amorphous InGaZnO4 with a low mass density of 4.75 g cm⁻³, O atom (bonded to 1 In and 2 Ga at 1.81 to 2.13 Å), sample 7, generated by quenching, no defect introduced
functional: r²SCAN
remark: such values missed their lab check; a learned potential made the glass
quadrupole coupling C_Q of ¹⁷O: 4.77 MHz
field-gradient asymmetry η: 0.62